| Formula | Symmetry | Theory | Bulk modulus B_0 [GPa] | experiment |
|---|---|---|---|---|
| monoclinic Zn10STe9 | Cm | MACE-MPA-0 (machine-learned potential) | 46 | - |
| tetragonal La2Pt3AgSi4 | P-4m2 | HSE06 | 143 | - |
| tetragonal LaCoBN | P4/nmm | PBEsol | 178 | - |
| trigonal Co3Ni3Cu4 | P3m1 | MACE-MPA-0 (machine-learned potential) | 167 | - |
| BaSrAl4O8 | P1 | SevenNet-0+D3(BJ) (machine-learned potential) | 77 | - |
| tetragonal CuHg2AlSe4 | I-4 | MACE-MPA-0 (machine-learned potential) | 49 | - |
| NbW2Rh3Al6 | Cmmm | PET-OMat-S (machine-learned potential) | 171 | - |
| tetragonal Ba2Cu3Se2O2 | I4/mmm | PBEsol | 71 | - |
| triclinic PtTeSe2S2 | P1 | rVV10 | 35 | - |
| hexagonal Y3CuGa2Al3 | P-62m | PBEsol | 87 | - |
| orthorhombic MgAlNO | Pca21 | SevenNet-0 (machine-learned potential) | 152 | - |
| chalcopyrite CuAlSe2 | - | PET-OMAD-S (machine-learned potential) | 70 | bulk modulus 84 GPa (chalcopyrite) |
| orthorhombic Sr4BiSbO | Cmcm | MACE-MPA-0 (machine-learned potential) | 40 | - |
| monoclinic PbGe3STe3 | Cm | PET-OMat-S (machine-learned potential) | 29 | - |
| tetragonal Pd4Pt4In | I4/mmm | SevenNet-0 (machine-learned potential) | 187 | - |
| orthorhombic Sn6PbGeSi4 | C222 | PET-OMat-S (machine-learned potential) | 45 | - |
| hexagonal BaAg2Ga3 | P6/mmm | PET-MAD-S 1.6 (machine-learned potential) | 58 | - |
| monoclinic Pb4Cd3S5Te2 | Cm | PET-MAD-S 1.6 (machine-learned potential) | 42 | - |
| Pb2Sn8SeSTe8 | Cmmm | MACE-MPA-0 (machine-learned potential) | 38 | - |
| orthorhombic Y2SeSTe | Imm2 | HSE12 | 46 | - |
| orthorhombic K4Ag2Au2SeS3 | Imm2 | MACE-MPA-0 (machine-learned potential) | 33 | - |
| tetragonal Mg5S4Te | I4/m | PET-OMAD-S (machine-learned potential) | 65 | - |
| Cu4Al3 | R-3 | r2SCAN | 142 | - |
| CaPd12 | P6/mmm | GFN1-xTB (tight binding) | 127 | - |
| hexagonal Pd3Cd | P63/mmc | PET-MAD-S 1.6 (machine-learned potential) | 143 | - |
| monoclinic Sc3IrRhCu | C2/m | SevenNet-0 (machine-learned potential) | 132 | - |
| PdPtSn4 | P4/mmm | PBEsol | 100 | - |
| trigonal MoCo3Si5 | P3m1 | MACE-MPA-0 (machine-learned potential) | 183 | - |
| monoclinic Hf3Se4Te2 | C2/m | rVV10 | 31 | - |
| trigonal CoAuIn3 | P3m1 | PBEsol | 105 | - |
| La2Zn3AlGe4 | P-4m2 | HSE06 | 74 | - |
| MgCd2Sc6In3 | C2/m | PBEsol | 72 | - |